DFT results

With HSE06 on r2SCAN geometries, we obtain for an O atom (bonded to 2 In and 1 Ga; to 3 In and 1 Ga without the defect; 3.05 Å from the defect) at an O vacancy (charge 0; the missing O was bonded to 1 In, 2 Ga and 1 Zn; nearest metals Zn at 1.7 Å, Ga at 1.8 Å, Ga at 1.9 Å, In at 2.5 Å and Zn at 3.7 Å) in a-InGaZnO4 at a low density of 5.24 g/cm³ (remark: such values missed their lab check; a learned potential made the glass; the sign means little, as η is near 1) an electric quadrupole coupling constant C_Q of the O-17 nucleus of 4.60 MHz.